compound & symmetry & case & theory & workfunction [eV] \\
\hline
BaInSb & #62 & (100)-oriented surface, film thickness 8.2 Å & DFT (r2SCAN) & 3.4 \\
CsRbO$_2$Cl & #8 & (010)-oriented surface, film thickness 4.9 Å & DFT (r2SCAN) & 4.1 \\
TaNi$_3$ & #166 & (0001)-oriented surface, film thickness 12.8 Å & SCAN+rVV10 & 5.2 \\
La$_2$YNi$_2$B$_2$N$_3$ & #139 & (100)-oriented surface, film thickness 5.5 Å & DFT (PBEsol) & 2.8 \\